DFT results

Within rev-vdW-DF2, solid MgNb2(C2H6O)2(OEt)12 (C2H6O has SMILES CCO) (molecular crystal, space group P-1, 1 formula unit per primitive cell, an ordered model of a disordered crystal) is found to have a lowest zone-center optical phonon frequency of 27 cm^-1. solid C10H24Cl2GeN6 (SMILES CN(C)C(=[N][Ge]([Cl])([Cl])[N]=C(N(C)C)N(C)C)N(C)C) (molecular crystal, space group P21/c, Z = 4 in the primitive cell) was studied in rev-vdW-DF2, where its lowest zone-center optical phonon frequency equals 23 cm^-1.